formula  symmetry  functional  mean atomic volume [Å3/atom]
Al₂Pd₃  Fmmm, #69  PET-OMAD-S (machine-learned potential)  14
NbWTe4  P-6m2  rVV10  27